## Sn₃Se₄S₂, two-dimensional structure
HSE03 results
valence band maximum below the vacuum level: 6.62 eV

## ordered Ga₀.₂Al₀.₈Sb [Cm, No. 8], Hg_Al center (site 1 of 2), 1 in 12
r2SCAN+rVV10 results
remark: doubtful: it includes the strain energy of another functional's geometry
substitution energy E_sub: 1.14 eV